Computed values

compound; space group; theory; elastic constant C44 [GPa]; Poisson's ratio (Hill average); longitudinal speed of sound in a polycrystal [km/s]; transverse speed of sound in a polycrystal [km/s]; elastic Debye temperature [K]
TaCrP; P-62m; PET-OMat-S (machine-learned potential); 141.2; 0.276; 6.127; 3.410; 477.8